First-principles data

Q: What does TASK give for CaO6SeTi [P312, No. 149]?
A: The hole eff. mass (directional harmonic avg.) is 5.277 m_0.

Q: What does LDA give for FePt4Zn [P4/mmm]?
A: The magnetic moment is 0.56 μB per atom.